HfZrO4 (#7), (Ga_Hf–La_Zr) defect complex, polar orthorhombic phase, Hf and Zr in alternate (001) planes, charge -1, spin 1/2, about C1 symmetry, nucleus: Zr with 7 O at 2.05 to 2.30 Å, 2.15 Å from the atom with the most spin / DD-PBE0 on HSE06 geometries (remark: this charge is never the stable one; the isotropic part lacks core polarization) / anisotropic component (A∥ − A_iso)/2 of the ⁹¹Zr hyperfine tensor: -0.41 MHz
β-Ga2O3 (C2/m), Re on Ga's site, charge +4, on the Ga site with 4 O at 1.84 to 1.87 Å, atom: O with 1 Re at 1.75 Å, 1.7 Å from the defect / r2SCAN ΔSCF (remark: such values missed their lab check) / initial-state contribution to the O 1s core-level shift relative to the same site in the perfect crystal: 4.05 eV
BN (F-43m), recoiling B atom, bonded to 4 N, 184-atom cell at 0 K, kicked about 3° off [-1-1-1], 68° from pointing at a bonded neighbour, on a line that passes 0.2 Å from the N atom 4.7 Å ahead, one trajectory after a recoil of 61.6 eV / r2SCAN molecular dynamics / PKA kinetic energy at t = 22.57 fs: 1.54 eV / PKA kinetic energy at t = 34.05 fs: 0.22 eV / PKA kinetic energy at t = 50.86 fs: 3.85 eV / PKA kinetic energy at t = 75.93 fs: 9.87 eV / PKA kinetic energy at t = 114.8 fs: 0.25 eV / PKA kinetic energy at t = 172.29 fs: 0.49 eV
Ir (Fm-3m), cleavage through a sheet of Ge on Ir sites in the (111) plane, 3.91 Ge per nm² or 1 per 4 primitive cells of the plane, neutral cell, cut between atomic planes 2.22 Å apart / r2SCAN meta-GGA / unrelaxed separation energy at an opening displacement of 0.25 Å: 0.492 J m⁻² / unrelaxed separation energy at an opening displacement of 0.45 Å: 1.201 J m⁻² / unrelaxed separation energy at an opening displacement of 0.65 Å: 1.909 J m⁻² / unrelaxed separation energy at an opening displacement of 0.9 Å: 2.653 J m⁻² / unrelaxed separation energy at an opening displacement of 1.4 Å: 3.618 J m⁻² / unrelaxed separation energy at an opening displacement of 2.2 Å: 4.244 J m⁻²
amorphous In-Ga-Zn oxide (In:Ga:Zn = 3:2:1), O atom (bonded to 3 In and 1 Zn; 3.08 Å from the defect) at an O vacancy (charge +2; the missing O was bonded to 2 In, 1 Ga and 1 Zn; nearest metals In at 2.4 Å, In at 2.5 Å, Ga at 2.6 Å, Zn at 2.9 Å and Zn at 3.0 Å) / HSE06 on r2SCAN geometries (remark: such values missed their lab check; a learned potential made the glass; the sign means little, as η is near 1) / ¹⁷O QCC (C_Q): -3.96 MHz
cubic MgO (#225), (Ti_Mg–Va_Mg) defect complex, charge +1, spin 1/2, about Cs symmetry, nucleus: Mg with 6 O at 2.01 to 2.23 Å, 2.23 Å from the atom with the most spin / r2SCAN on HSE06 geometries (remark: HSE06, which gave the structure, may spread the hole too far; the isotropic part lacks core polarization) / isotropic hyperfine constant a(²⁵Mg): 4.29 MHz / axial component b of the ²⁵Mg hyperfine tensor (A∥ = A_iso + 2b): -0.59 MHz
wurtzite AlN (#186), (Be_Al–Ti_Al) defect complex, charge +1, spin 1/2, about Cs symmetry, nucleus: Ti with 4 N at 1.91 Å, part of the defect, 5.0 Å from the atom with the most spin / HSE06 hybrid DFT / N↑ − N↓ in the atom's Voronoi cell: 0.004 electrons / atomic s spin population ρs (PAW sphere): 0.001 electrons / atomic d spin population ρd (PAW sphere): 0.004 electrons
a-SiOC (9 at.% C, H-free, Si42C10O64 supercell), reaction Si-O + H2S → Si-SH + H-O of one molecule with one Si-O bond, for one representative 1.67 Å Si–O bond, attacked Si coordinated by 3 O and 1 C, leaving O by 2 Si, Si–O–Si angle 131° / r2SCAN on r2SCAN+rVV10 geometries (remark: the same calculation in r2SCAN+rVV10 missed its lab check on reaction energies; the glass is a bond-switching model) / net reaction energy E_rxn (reference: molecule in vacuum and empty glass matrix, negative values favorable): 1.58 eV
amorphous gallium zinc oxide with an atomic Ga:Zn ratio of 2:1, O atom (bonded to 2 Ga and 1 Zn; 3.14 Å from the defect) at an O vacancy with one H 2.0 Å away (charge -1; as H on metal; the missing O was bonded to 2 Ga and 2 Zn; the metals nearest to the vacant site are Ga at 1.5 Å, Zn at 1.6 Å, Ga at 2.0 Å, Zn at 2.7 Å and Zn at 2.8 Å) / LAK on r2SCAN geometries (remark: such values missed their lab check; a learned potential made the glass; metals trap two of the electrons) / ¹⁷O QCC (C_Q): 3.28 MHz
amorphous multicomponent oxide with In, Ga and Zn cations in a mole ratio of 1:3:6, Zn atom (bonded to 5 O; 3.45 Å from the defect) at an O vacancy holding one H (charge -1; as H on metal; the missing O was bonded to 1 In, 1 Ga and 2 Zn; nearest metals Zn at 1.5 Å, Ga at 1.7 Å, Zn at 2.0 Å, In at 2.6 Å and Ga at 3.5 Å) / r2SCAN meta-GGA (remark: not checked against measurements; a learned potential made the glass; metals trap two of the electrons, and in HSE06 such forms are almost never as stable as charge +1; without the cell's charged background, about 0.2 eV higher per unit of positive charge; with the core hole its sign may differ) / initial-state Zn 1s core-level binding energy shift relative to the Zn average in the defect-free film: 0.02 eV / initial-state chemical shift of the Zn 1s XPS binding energy from the same atom's defect-free value: -0.08 eV
beta-Si3N4 (P63/m), Mg on Si's site next to P on Si's site, charge +1, spin 1, about C1 symmetry, nucleus: Si with 4 N at 1.71 to 1.74 Å, 1.74 Å from the atom with the most spin / r2SCAN on HSE06 geometries (remark: the isotropic part lacks core polarization) / isotropic part of the ²⁹Si hyperfine tensor: 13.8 MHz / anisotropic ²⁹Si hyperfine constant b (A∥ = a + 2b): 0.15 MHz
a bilayer of α-In2Se3-type In2Te3 (fourfold side up) on α-In2Se3-type In2Te3 (fourfold side down) in AbBcA AbCcA stacking, sites lettered from the bottom, anions in capitals / HSE06-D3(BJ) on r2SCAN+rVV10 geometries (remark: not checked against measurements; a layer's own planes slip at some shifts, so it may keep its form only by symmetry; sensitive to the layer spacing, which this method didn't relax) / E_rel (reference: AbBcA BcAaB stacking): 237.51 meV per unit cell
HCHO* → CH2* + O* on EtCp-precovered Ru(0001) (1.9 EtCp/nm²), 1.59 nm² surface supercell / harmonic transition-state theory on rev-vdW-DF2 (remark: this method missed its lab check on clean surfaces' barriers) / decadic logarithm of the forward rate coefficient in s⁻¹ at 200 °C: 2.7 / decadic logarithm of the forward rate coefficient in s⁻¹ at 300 °C: 4.6 / decadic logarithm of the forward rate coefficient in s⁻¹ at 400 °C: 5.9
cubic Ni3Al (#221), sulfur trapped by the aluminum vacancy, sulfur with 12 Ni in its first coordination shell / PBEsol on rescaled r2SCAN geometries (remark: not checked against measurements; run without spin, though r2SCAN would give the crystal moments) / Eb of interstitial S to the vacancy (no ZPE, Eb > 0 for attraction): 3.05 eV / trapping energy of interstitial sulfur at the vacancy (positive if trapping is favourable, including r2SCAN zero-point energy): 3.10 eV
otherwise uncovered (11-20) surface of InN, reaction NH3(g) + C2H5* → NH2* + C2H6(g) (exchange with a surface group; the molecule's H atom bonds to the surface group's C atom, and the rest of the molecule stays on the surface) at a surface In atom, H bonded to a neighbouring N, A = 1.40 nm² per cell / transition-state theory on r2SCAN+rVV10 (remark: not checked against measurements; the barrier may be largely the molecule's release from another site) / log10(rate/s⁻¹) per free site from the gas at 1 Torr, 550 °C: 1.9 / log10(rate/s⁻¹) per free site from the gas at 1 Torr, 700 °C: 2.0 / log k (base 10, s⁻¹) referenced to the adsorbed state, T = 400 °C: 1.0 / log k (base 10, s⁻¹) referenced to the adsorbed state, T = 550 °C: 3.2 / log k (base 10, s⁻¹) referenced to the adsorbed state, T = 700 °C: 4.7
thermal ALD of Co on Co(0001) from CoCp(CO)2 and O2, doses: 10 Pa for 2 s then 100 Pa for 10 s, with 5 s purges / a mean-field microkinetic model on r2SCAN+rVV10//rev-vdW-DF2 (worse than guessing on published processes) (remark: this model missed its lab check; the growth of metal is probably false, as such processes give oxides; the model has no sink for the precursor's carbon, so any that stays limits growth; self-limited growth, with solid Co3O4 favoured) / net growth per cycle (GPC) of Co at 300 °C: 3.3 atoms/nm²